{"compound": "In2PAs", "space_group": "R3m", "system": "+3% biaxial strain in the (0001) plane", "method": "DFT-PBEsol", "strain perpendicular to the (0001) plane [%]": -1.744}
{"compound": "SrCaMoWO8", "space_group": "I-4", "system": "+3% biaxial strain in the (001) plane, other dimensions held", "method": "DFT-PBE", "nearest-neighbor distance averaged over all atoms [angstrom]": 1.929, "shortest center-to-vertex distance in the Sr coordination polyhedron [angstrom]": 2.600, "maximum distance from Sr to its first-shell neighbors [angstrom]": 2.729}
{"compound": "monoclinic Ga2Cu2S3Se", "space_group": "#5", "method": "PET-OMat-S (machine-learned potential)", "volume [Å³/atom]": 19.9}
{"compound": "Hf8O13", "space_group": "R-3", "system": "-1.6% biaxial strain in the (10-10) plane", "method": "PET-MAD-S 1.6+D3(BJ) (machine-learned potential)", "E_strained − E_unstrained [meV atom⁻¹]": 4.728, "average in-plane stress (tensile positive) [GPa]": -3.434}
{"compound": "rhombohedral intermetallic HfCu", "space_group": "#166", "method": "DFT-PBEsol", "density ρ [g/cm^3]": 11.63, "nearest-neighbor distance averaged over all atoms [angstrom]": 2.746, "a [angstrom]": 3.091, "lattice parameter c [angstrom]": 12.53, "minimum Cu–neighbor distance d_min [angstrom]": 2.746}
{"compound": "AgAl3", "space_group": "P4/mmm", "system": "on the lattice of CoAl3", "method": "MACE-MPA-0 (machine-learned potential)", "wavenumber of the lowest-lying optical phonon at the Brillouin zone centre (negative if imaginary) [cm^-1]": 134.3}
{"compound": "trigonal GaAlN2 (gallium aluminum nitride)", "space_group": "#156", "method": "DFT-PBE", "Debye temperature derived from elastic moduli [K]": 729.2}
{"compound": "orthorhombic Sr3CaSe4 (strontium calcium selenide)", "space_group": "#65", "system": "(001) in-plane biaxial strain of -1.6%", "method": "DFT-PBE", "a [angstrom]": 8.656, "unit-cell edge length b [angstrom]": 12.24, "lattice parameter c [angstrom]": 4.445, "density ρ [g/cm^3]": 4.364, "nearest-neighbor distance averaged over all atoms [angstrom]": 3.044, "shortest center-to-vertex distance in the Se coordination polyhedron [angstrom]": 3.001}